At the DFT-PBEsol level, the (11-20) facet of B<sub>2</sub>NP in R3m (7.2 Å thick) shows a conduction band minimum below the vacuum level of 4.94 eV. According to DFT-r2SCAN, the (010) facet of ordered Mg<sub>0.6</sub>Zn<sub>0.4</sub>O in Immm (8.6 Å thick) has a γ<sub>surf</sub> of 0.99 J/m². According to PET-MAD-S 1.6 (machine-learned potential), the (100) facet of BaRhAgAs<sub>2</sub> in I-4m2 (4.4 Å thick) has a γ<sub>surf</sub> of 0.58 J/m². At the DFT-r2SCAN level, the (11-20) surface of HfZrCN in R3m (6.5 Å film) (remark: doubtful) shows a N(E) within ~0.2 eV of E<sub>F</sub> of 0.449 states/eV per atom. At the DFT-PBEsol level, the N<sub>O</sub> defect (6-fold site) in tetragonal perovskite SrRuO<sub>3</sub> in I4/mcm (dopant: N, 4.17%) shows a N(E) within ~0.4 eV of E<sub>F</sub> of 0.550 states/eV per atom, a spin polarization ratio near the Fermi energy of -17.33 %, a net spin magnetization integrated over the cell of 10.29 μ_B and a maximum site-projected spin moment of 1.199 μ_B. According to HSE06@PBE, the (010) facet of RbAlO<sub>2</sub> in Pna2<sub>1</sub> (8.0 Å thick) has a calculated E<sub>g</sub>^dir of 4.343 eV. According to DFT-PBE, the (11-20) facet of ordered Mg<sub>0.5</sub>Zn<sub>0.5</sub>O in P3m1 (9.8 Å thick) has a calculated band gap E<sub>g</sub> of 2.23 eV. Measurements on Mg0.5Zn0.5O (alloy) find a band gap of 4.5 eV (film). At the DFT-PBEsol level, the neutral V<sub>C</sub> defect in HfTaC<sub>2</sub> in R-3m (supercell of 28 atoms) shows a mean radial displacement of the defect's first coordination shell (positive outward) of 0.079 angstrom and a maximum host-atom displacement of 0.097 angstrom. At the DFT-PBE level, the neutral V<sub>Cu</sub> defect (site 1 of 2) in orthorhombic YBa<sub>2</sub>Cu<sub>3</sub>O<sub>7</sub> (supercell of 26 atoms) shows a mean radial displacement of the defect's first coordination shell (positive outward) of 0.108 angstrom and a maximum host-atom displacement of 0.271 angstrom. According to optB88-vdW, the (11-20) facet of MoRu in P-6m2 (4.1 Å thick) has a workfunction of 4.08 eV. At the DFT (LDA) level, the (100) facet of IrPtSi<sub>2</sub> in Pmn2<sub>1</sub> (7.1 Å thick) (remark: doubtful: it includes the strain energy of another functional's geometry) shows a γ<sub>surf</sub> of 2.33 J/m². At the DFT-PBEsol level, TiMoW2Ge8 in Pm shows a N(E) within ~0.4 eV of E<sub>F</sub> of 0.344 states/eV per atom and a mixing energy relative to TiMo<sub>3</sub>Ge<sub>8</sub> and TiW<sub>3</sub>Ge<sub>8</sub> in the Pm structure of -0.678 meV/atom.